{"formula": "CuTa₃", "sg": "Pm3̄m, cubic", "case": "(111) surface plane, film 4.6 angstroms in thickness", "xc": "PBE", "remark": "doubtful: it includes the strain energy of another functional's geometry", "surface formation energy [J m-2]": 2.3}
{"formula": "BiSnCuAu", "sg": "P3m1, trigonal", "case": "(112̄0) surface plane, film 4.4 angstroms in thickness", "xc": "PET-MAD-S 1.6 (machine-learned potential)", "surface formation energy [J m-2]": 0.6}
{"formula": "WNb", "sg": "Cmme, orthorhombic", "case": "(110) surface plane, film 9.2 angstroms in thickness", "xc": "PBE", "surface formation energy [J m-2]": 2.9}
{"formula": "β-MoSi2", "sg": "P6222", "case": "(11-20) surface, 3.8 Å film", "xc": "PET-OMAD-S (machine-learned potential)", "surface formation energy [J m-2]": 2.4}
{"formula": "Mg₂PCl", "sg": "P6̄m2, hexagonal", "case": "(112̄0) surface plane, film 11.2 angstroms in thickness", "xc": "PBE", "remark": "doubtful: it includes the strain energy of another functional's geometry", "surface formation energy [J m-2]": 0.3}
{"formula": "Bi₂MgO₆", "sg": "P4₂/mnm, tetragonal", "case": "(100) surface plane, film 7.3 angstroms in thickness", "xc": "MACE-MPA-0+D3(BJ) (machine-learned potential)", "surface formation energy [J m-2]": 1.0}
{"formula": "Pb₅SSe₂Te₂", "sg": "R3m, rhombohedral", "case": "(112̄0) surface plane, film 6.6 angstroms in thickness", "xc": "MACE-MPA-0 (machine-learned potential)", "surface formation energy [J m-2]": 0.4}
{"formula": "B19 CdMg", "case": "(110) surface plane, film 6.9 angstroms in thickness", "xc": "PBE", "surface formation energy [J m-2]": 0.7}
{"formula": "brannerite-type thorium titanate", "case": "(010) surface plane, film 7.6 angstroms in thickness", "xc": "MACE-MPA-0 (machine-learned potential)", "surface formation energy [J m-2]": 0.7}
{"formula": "Nb₅Te₄", "sg": "I4/m, tetragonal", "case": "(001) surface plane, film 5.4 angstroms in thickness", "xc": "r2SCAN", "remark": "doubtful: it includes the strain energy of another functional's geometry", "surface formation energy [J m-2]": 1.1}
{"formula": "tantalum(V) oxide", "sg": "Cmmm, orthorhombic", "case": "(010) surface plane, film 6.5 angstroms in thickness", "xc": "PBEsol", "surface formation energy [J m-2]": 0.8}
{"formula": "Bi₂Sn₆AuPd", "sg": "P2, monoclinic", "case": "(001) surface plane, film 5.9 angstroms in thickness", "xc": "LDA", "remark": "doubtful: it includes the strain energy of another functional's geometry", "surface formation energy [J m-2]": 0.5}